Calculated properties

| compound | symmetry | functional | density ρ [g/cc] | E_compound − E_competing phases [meV atom⁻¹] | density of states at the Fermi level [per eV per atom] |
|---|---|---|---|---|---|
| Ca4CrV3O12 | R-3 | r2SCAN+U | 3.72 | 29 | 0.12 |